PBEsol ΔSCF on r2SCAN+rVV10 geometries predicts that a Cl atom (bonded to Ta; Cl-Ta 2.33 Å; one of 4 alike) of intact adsorbed TaCl5 on amorphous SiO2 with 4.1 OH per nm² (coverage 0.69 per nm²) (remark: not checked against measurements; one small patch, and a learned potential made the glass; the surface is metastable, as it has a lower form) has a ΔEb(Cl 2p3/2) relative to the Ta-bound Cl site in an isolated TaCl5 molecule (2.27 Å from its non-H neighbor) of -1.73 eV. r2SCAN ΔSCF on r2SCAN+rVV10 geometries predicts that a Cl atom (bonded to Si; one of 2 alike) of intact adsorbed SiCl2 on OH-terminated amorphous Al2O3 (7.2 OH nm⁻²) (adsorbed at an areal density of 0.90/nm²) (remark: not checked against measurements; one small patch, and a learned potential made the glass; the surface is metastable, as it has a lower form; at best metastable, as a reacted form is lower; a bond of the surface opens) has a Cl 2p3/2 core-level shift with respect to Si-bound Cl in gaseous SiCl2 of -2.26 eV, a Cl 2p3/2 CLS in the initial-state approximation, relative to Cl bonded to Si in isolated SiCl2 molecules of -1.42 eV and a final-state component ΔE_final of the Cl 2p3/2 shift from Cl bonded to Si in SiCl2 gas of -0.84 eV.